Calculated properties

At the HSE06 level, Ba2ZnF6 (space group Cmce) shows a theoretical band gap of 7.42 eV.
At the r2SCAN level, TaNi₄Al₅ (space group P4/mmm, tetragonal) shows an elastic constant (C11) of 269 GPa, an elastic constant (C12) of 128 GPa, an elastic constant (C13) of 137 GPa, an elastic constant (C33) of 240 GPa, an elastic constant (C44) of 133 GPa and an elastic constant (C66) of 106 GPa.